{"formula": "monoclinic HfO₂(010) slab contacted on both sides by TiN(001), with a surplus of 7.5 O atoms nm⁻²", "case": "N atom (bonded to 5 Ti at 1.95 to 2.42 Å; 2.9 Å from the defect's centre; 0.3 Å into the electrode from the electrode's outer plane) at O on N's site (0.3 Å into the electrode from the electrode's outer plane) in a stack", "xc": "LAK ΔSCF on r2SCAN geometries", "remark": "atoms' shifts narrowly missed their lab check; one small model of the interface", "N 1s binding energy shift with respect to the same atom without the defect [eV]": 0.21}
{"formula": "clean Pt(111) surface", "case": "N atom (in C2H6N; bonded to 2 C, and to 2 Pt of the surface) of the adsorbed product of the step Hf(NMe2)4 → Hf(NMe2)3* + NMe2*, coverage 0.94 per nm²", "xc": "r2SCAN ΔSCF on r2SCAN+rVV10 geometries", "remark": "not checked against measurements; the program warned about the relaxation's electronic state; the product may have lower forms", "N 1s core-level shift relative to N bonded to 2 C and Hf in gas-phase Hf(NMe2)4 (adsorbate-free surface's work function added) [eV]": 1.39, "N 1s BE shift (initial-state only, adsorbate-free surface WF added, vs. N bound to 2 C and Hf in Hf(NMe2)4 gas) [eV]": 4.62, "final-state (screening) part of the N 1s shift (relative to N bonded to 2 C and Hf in gaseous Hf(NMe2)4, after adding the adsorbate-free surface's work function) [eV]": -3.23}
{"formula": "clean Cu(111) surface", "case": "N atom (in NH2; bonded to 2 H, and to 2 Cu of the surface) of the adsorbed product of the step NH3 → NH2* + H* (NH3 dissociates at a bond to H), coverage 1.14 per nm²", "xc": "r2SCAN ΔSCF on r2SCAN+rVV10 geometries", "remark": "not checked against measurements; the product may have lower forms", "work-function-corrected N 1s binding energy shift vs. N with 3 bonded H neighbours in NH₃ vapour (Φ of the adsorbate-free surface added) [eV]": -3.16, "N 1s binding-energy shift excluding final-state relaxation, with the pre-adsorption surface work function added (reference: N bonded to 3 H in gas-phase NH₃) [eV]": 1.36, "final-state (FS) term of the N 1s CLS (ref. N bound to 3 H in NH₃ gas, adsorbate-free surface WF added) [eV]": -4.52}
{"formula": "fluorinated monoclinic HfO2(001), with 7.6 bridging F per nm²", "case": "N atom (bonded to H and 2 C, and to Hf of the surface; donating an H bond to O) of intact adsorbed HNMe2, coverage 0.95 per nm²", "xc": "HSE06 ΔSCF on r2SCAN+rVV10 geometries", "remark": "not checked against measurements; one of several forms of this termination; the surface is metastable, as it has a lower form", "N 1s CLS vs. N bonded to H and 2 C in gas-phase HNMe2 [eV]": 0.81}
{"formula": "Si₃N₄/Al₀.₂₅Ga₀.₇₅N (polar faces)", "case": "N atom (bonded to 2 Si at 1.74 to 1.75 Å and 1 Ga at 1.96 Å; 0.0 Å from the defect's centre; 1.3 Å into the amorphous Si3N4 from the interface at the metal face (0001) of Al0.25Ga0.75N) at an N dangling bond (backed by two Si and one Ga) (charge 0; spin moment 1 μB; 1.3 Å into the amorphous Si3N4 from the interface at the metal face (0001) of Al0.25Ga0.75N) in a stack", "xc": "HSE06 ΔSCF", "remark": "atoms' shifts narrowly missed their lab check; one small model of the interface; the mean of any spin-split line; the carrier is trapped on other atoms nearby", "N 1s binding energy shift with respect to the same atom without the defect [eV]": -1.80}
{"formula": "bare Rh(111)", "case": "N atom (in C8H24N4Ta; bonded to 2 C and Ta; N-C 1.44 to 1.46 Å, N-Ta 2.04 Å) of reacted Ta(NMe2)5 (split into C8H24N4Ta (on Rh) and C2H6N (on Rh)), coverage 1.01 per nm²", "xc": "r2SCAN ΔSCF on r2SCAN+rVV10 geometries", "remark": "not checked against measurements; other products may be lower", "core-level N 1s binding-energy shift (relative to N bonded to 2 C and Ta in gaseous Ta(NMe2)5, a mean over 5 such atoms, after adding the adsorbate-free surface's work function) [eV]": 0.18, "initial-state part of the N 1s shift (relative to N bonded to 2 C and Ta in gaseous Ta(NMe2)5, a mean over 5 such atoms, after adding the adsorbate-free surface's work function) [eV]": 2.16, "final-state (screening) part of the N 1s shift (relative to N bonded to 2 C and Ta in gaseous Ta(NMe2)5, a mean over 5 such atoms, after adding the adsorbate-free surface's work function) [eV]": -1.98}
{"formula": "Si₄O₅N₂ on (001) silicon", "case": "N atom (bonded to 3 Si at 1.74 to 1.75 Å; 2.8 Å from the defect's centre; 1.4 Å into the amorphous Si4O5N2 from the interface) at a Si dangling bond (backed by three Si, a centre of the Pb family) with N in place of the Si (charge 0; 0.8 Å into the Si from the interface) in a stack", "xc": "HSE06 ΔSCF", "remark": "atoms' shifts narrowly missed their lab check; one small model of the interface", "N 1s XPS peak shift toward higher binding energy from the average position inside the amorphous Si₄O₅N₂ before the defect is introduced [eV]": 0.02}
{"formula": "AlN (101̄0) face with all top aluminum sites singly occupied by OH and all top nitrogen sites singly occupied by hydrogen", "case": "N atom (in C8H25HfN4; bonded to H, 2 C and Hf) of reacted Hf(NMe2)4 (split into C6H18HfN3 (on O) and C2H7N (with H from the slab, with no bond to the surface)), coverage 1.08 per nm²", "xc": "HSE06 ΔSCF on r2SCAN+rVV10 geometries", "remark": "not checked against measurements; the surface is metastable, as it has a lower form; other products may be lower", "N 1s core-level shift with respect to N bound to 2 C and Hf in gas-phase Hf(NMe2)4 [eV]": 1.26}
{"formula": "β-phase Si₃N₄(0001) with F and NH densities of 6.0 and 6.0 per nm²", "case": "N atom (in C6H18N3Zr; bonded to 2 C and Zr; one of 3 alike) of reacted Zr(NMe2)4 (split into C6H18FN3Zr (with F from the slab, with no bond to the surface) and C2H6N (on Si)), coverage 0.67 per nm²", "xc": "r2SCAN ΔSCF on r2SCAN+rVV10 geometries", "remark": "not checked against measurements; other products may be lower", "N 1s core-level shift relative to N bonded to 2 C and Zr in gas-phase Zr(NMe2)4 [eV]": 0.43, "N 1s core-level shift in the initial-state approximation, referenced to N with 2 C and one Zr as bonded neighbors in gaseous Zr[N(CH3)2]4 [eV]": 1.06, "final-state effect in the N 1s core-level binding energy shift with respect to N coordinated to 2 C and Zr in gas-phase TDMAZ [eV]": -0.63}
{"formula": "bare Co(0001)", "case": "N atom (bonded to H, C and N) of intact adsorbed benzotriazole, coverage 1.19 per nm²", "xc": "PBEsol ΔSCF on r2SCAN+rVV10 geometries", "remark": "not checked against measurements", "core-level N 1s binding-energy shift (relative to N bonded to H, C and N in gaseous benzotriazole, after adding the adsorbate-free surface's work function) [eV]": -1.42}
{"formula": "hydroxylated α-Al2O3(0001), with 15.3 bridging OH per nm²", "case": "N atom (in a molecule with no bond to the surface; bonded to 2 C and Si; one of 2 alike) of intact adsorbed SiH2(NEt2)2, coverage 0.73 per nm²", "xc": "r2SCAN ΔSCF on r2SCAN+rVV10 geometries", "remark": "not checked against measurements", "N 1s core-level shift (CLS) vs. N bonded to 2 C and Si in gas-phase BDEAS [eV]": -0.86, "initial-state part of the N 1s shift (relative to N bonded to 2 C and Si in gaseous SiH2(NEt2)2) [eV]": -0.17, "final-state (screening) part of the N 1s shift (relative to N bonded to 2 C and Si in gaseous SiH2(NEt2)2) [eV]": -0.69}
{"formula": "(111) facet of In₂O₃ in the bixbyite structure, hydroxylated to 3.4 bridging OH per nm²", "case": "N atom (in H3N2; bonded to 2 H and N, and to In of the surface) of the adsorbed product of the step OH* + N2H4 → NHNH2* + H2O, coverage 0.56 per nm²", "xc": "HSE06 ΔSCF on r2SCAN+rVV10 geometries", "remark": "not checked against measurements; the product may have lower forms", "ΔBE(N 1s) vs. N bonded to 2 H and N in N₂H₄(g) [eV]": -0.77}
{"formula": "h-boron nitride", "sg": "P6₃/mmc", "case": "boron vacancy paired with substitutional silicon on the boron site (V_B–Si_B), at the measured lattice, charge -2, atom: N with 2 B at 1.42 to 1.59 Å and 1 Si at 1.64 Å, part of the defect", "xc": "HSE06 ΔSCF on r2SCAN geometries", "remark": "such values missed their lab check", "N 1s core-level shift (CLS) referenced to the ideal bulk crystal [eV]": -2.75}
{"formula": "bare Ta(110)", "case": "N atom (bonded to 2 C and Si, and to Ta of the surface; one of 2 alike) of intact adsorbed SiMe2(NMe2)2, coverage 0.81 per nm²", "xc": "RPBE ΔSCF on r2SCAN+rVV10 geometries", "remark": "not checked against measurements; at best metastable, as a reacted form is lower", "vacuum-referenced N 1s binding-energy shift (work function of the adsorbate-free surface added) vs. gas-phase SiMe2(NMe2)2 (N bonded to 2 C and Si) [eV]": 1.03}
{"formula": "hydroxylated anatase TiO₂(001) slab with 4.7 terminally bound OH per nm² of surface", "case": "N atom (in C4H13N2OTi; bonded to 2 C and Ti; one of 2 alike) of the adsorbed product of the step O-Ti(NMe2)3* + OH → O-Ti(NMe2)2(OH)* + NMe2 (earlier: Ti(NMe2)4 binds at O-H and loses NMe2 as HNMe2), coverage 0.78 per nm²", "xc": "r2SCAN ΔSCF on r2SCAN+rVV10 geometries", "remark": "not checked against measurements; the real surface's full reconstruction is left out; the product may have lower forms", "N 1s binding energy shift relative to N bonded to 2 C and Ti in gas-phase TDMAT [eV]": 0.02, "initial-state part of the N 1s shift (relative to N bonded to 2 C and Ti in gaseous Ti(NMe2)4) [eV]": 0.95, "final-state (screening) part of the N 1s shift (relative to N bonded to 2 C and Ti in gaseous Ti(NMe2)4) [eV]": -0.93}
{"formula": "pristine InAs (110) facet", "case": "N atom (in C2H6N; bonded to 2 C, and to In of the surface) of the adsorbed product of the step SiMe3(NMe2) → SiMe3* + NMe2*, coverage 0.64 per nm²", "xc": "PBEsol ΔSCF on r2SCAN+rVV10 geometries", "remark": "not checked against measurements; the product may have lower forms", "N 1s core-electron binding energy (CEBE) relative to that of N with 2 C and one Si as bonded neighbours in the free Me3SiNMe2 molecule [eV]": -2.12}
{"formula": "bare θ-TaN(0001), ending in Ta", "case": "N atom (in C4H12NSi; bonded to 2 C and Si, and to Ta of the surface) of reacted SiMe3(NMe2) (split into C4H12NSi (on Ta), CH2 (on Ta) and H (on Ta)), coverage 1.12 per nm²", "xc": "PBEsol ΔSCF on r2SCAN+rVV10 geometries", "remark": "not checked against measurements; the surface is metastable, as it has a lower form; other products may be lower", "core-level N 1s binding-energy shift (relative to N bonded to 2 C and Si in gaseous SiMe3(NMe2), after adding the adsorbate-free surface's work function) [eV]": 0.46}
{"formula": "nitrided SiO₂/4H-SiC (polar faces)", "case": "N atom (bonded to 3 Si at 1.72 to 1.73 Å; 4.5 Å from the defect's centre; 1.0 Å into the amorphous SiO2 from the interface at the Si face (0001) of 4H-SiC) at an O vacancy (charge 0; 3.9 Å into the amorphous SiO2 from the interface at the Si face (0001) of 4H-SiC) in a stack", "xc": "r2SCAN ΔSCF on HSE06 geometries", "remark": "atoms' shifts narrowly missed their lab check; one small model of the interface", "N 1s binding energy shift with respect to the same atom without the defect [eV]": -0.03}
{"formula": "amorphous SiO₂ surface at a coverage of 4.1 OH per nm²", "case": "N atom (in C11H24N3Zr; bonded to H, 2 C and Zr; donating an H bond to O) of reacted ZrCp(NMe2)3 (turned into C11H24N3Zr (with H from the slab, on O)), coverage 0.69 per nm²", "xc": "r2SCAN ΔSCF on r2SCAN+rVV10 geometries", "remark": "not checked against measurements; one small patch, and a learned potential made the glass; the surface is metastable, as it has a lower form; other products may be lower", "N 1s core-level binding-energy shift relative to N bonded to 2 C and Zr in gaseous ZrCp(NMe2)3, averaged over 3 such atoms [eV]": 2.01, "initial-state part of the N 1s shift (relative to N bonded to 2 C and Zr in gaseous ZrCp(NMe2)3, a mean over 3 such atoms) [eV]": 1.90, "final-state (screening) part of the N 1s shift (relative to N bonded to 2 C and Zr in gaseous ZrCp(NMe2)3, a mean over 3 such atoms) [eV]": 0.11}
{"formula": "pristine GaN (101̄0) facet", "case": "N atom (in C6H16NSi; bonded to 2 C and Si, and to Ga of the surface) of reacted SiH3(NiPr2) (split into C6H16NSi (on Ga and N) and H (on Ga)), coverage 1.01 per nm²", "xc": "HSE06 ΔSCF on r2SCAN+rVV10 geometries", "remark": "not checked against measurements; other products may be lower", "N 1s XPS chemical shift vs. the N atom bonded to 2 C and Si in the free SiH₃(NiPr₂) molecule [eV]": 0.79}
{"formula": "clean Mo(110) surface", "case": "N atom (in C4H12N2Ti; bonded to 2 C and Ti, and to Mo of the surface) of the adsorbed product of the step Ti(NMe2)3* → Ti(NMe2)2* + NMe2* (earlier: Ti(NMe2)4 dissociates at its bond to NMe2), coverage 0.89 per nm²", "xc": "r2SCAN ΔSCF on r2SCAN+rVV10 geometries", "remark": "not checked against measurements; the product may have lower forms", "N 1s BE shift vs. N bonded to 2 C and Ti in Ti(NMe2)4(g) (adsorbate-free surface WF added) [eV]": 0.33, "initial-state part of the N 1s shift (relative to N bonded to 2 C and Ti in gaseous Ti(NMe2)4, after adding the adsorbate-free surface's work function) [eV]": 2.39, "final-state (screening) part of the N 1s shift (relative to N bonded to 2 C and Ti in gaseous Ti(NMe2)4, after adding the adsorbate-free surface's work function) [eV]": -2.06}
{"formula": "Si₃N₄/GaN (polar faces)", "case": "N atom (bonded to 1 H at 1.02 Å and 2 Si at 1.69 to 1.72 Å; 2.8 Å from the defect's centre; 2.8 Å into the amorphous Si3N4 from the interface at the Ga face (0001) of GaN) at an N dangling bond (backed by two Si and one Ga) (charge -1; 1.1 Å into the amorphous Si3N4 from the interface at the Ga face (0001) of GaN) in a stack", "xc": "PBEsol ΔSCF on HSE06 geometries", "remark": "atoms' shifts narrowly missed their lab check; one small model of the interface; includes this model's interface dipole", "N 1s BE shift (reference: mean line position inside defect-free GaN) [eV]": -0.33, "initial-state component of the N 1s binding-energy shift, referenced to the average peak position inside the pristine GaN [eV]": -1.34, "N 1s CLS, final-state term (zero at the mean line inside defect-free GaN) [eV]": 1.01}
{"formula": "Ge(100)-(2×1) slab with one OH at the same end of every dimer in a row and one H at the opposite end", "case": "N atom (in C6H18N3Zr; bonded to 2 C and Zr; one of 3 alike) of the adsorbed product of the step O-H* + Zr(NMe2)4 → O-Zr(NMe2)3* + HNMe2, coverage 0.78 per nm²", "xc": "HSE06 ΔSCF on r2SCAN+rVV10 geometries", "remark": "not checked against measurements; the product may have lower forms", "N 1s core-level shift relative to N bonded to 2 C and Zr in gas-phase Zr(NMe2)4 [eV]": -0.26}
{"formula": "pristine MgO (100) facet", "case": "N atom (bonded to H, C and Si, and to Mg of the surface; one of 2 alike) of intact adsorbed SiH2(NHtBu)2, coverage 0.71 per nm²", "xc": "HSE06 ΔSCF on r2SCAN+rVV10 geometries", "remark": "not checked against measurements", "core-level N 1s binding-energy shift (relative to N bonded to H, C and Si in gaseous SiH2(NHtBu)2) [eV]": -0.92}